With r2SCAN+rVV10, we obtain for a C atom (in C9H24HfN3; bonded to 3 H and C; one of 3 alike) of the adsorbed product of the step O-H* + Hf(NEtMe)4 → O-Hf(NEtMe)3* + HNEtMe on Ge(100)(2×1) with 0.5 ML OH and 0.5 ML H paired on each dimer, with OH confined to one side of the row (coverage = 0.78/nm2) (remark: the product may have lower forms) a bond length d(C-H) of 1.09 angstrom, a d_C-C of 1.52 angstrom and a vertical position with respect to the top non-H surface atom prior to adsorption of 3.6 angstrom.
With rev-vdW-DF2, we obtain for 1,3-cyclohexadiene on Ru(10-15) (1.69 nm² cell, chd: 1,3-cyclohexadiene) (remark: at best metastable in rev-vdW-DF2; a forced packing, past saturation) an eΦ at an adsorbate coverage of 4.1 per nm² of 3.54 eV and a mean Bader partial charge summed over each adsorbate, at 4.1 adsorbates per square nanometer of -0.41 e.